DFT results

Formula, Space group, System, Functional, Isotropic ¹⁷O hyperfine constant A_iso [MHz], ¹⁷O dipolar hyperfine coupling T (A∥ = a_iso + 2T) [MHz], eQV_zz/h at the ¹⁷O nucleus [MHz], Voronoi spin population of the atom [electrons]
low quartz (silicon(IV) oxide), -, "defect pair of B replacing Si and Ga replacing Si (BSi–GaSi), charge -1, spin 1/2, about C1 symmetry, nucleus: O with 1 B at 1.44 Å and 1 Si at 1.60 Å, 2.31 Å from the atom with the most spin", DD-PBE0 on HSE06 geometries, -5.62, -8.56, -6.28, 0.043
monoclinic HfO2, P21/c, "interstitial Co, charge +2, spin 1/2, about Ci symmetry, nucleus: O with 1 Co at 1.89 Å and 3 Hf at 2.15 to 2.22 Å, 1.89 Å from the atom with the most spin, mean of 2 alike", DD-PBE0 on HSE06 geometries, 0.47, 1.98, -3.75, -0.018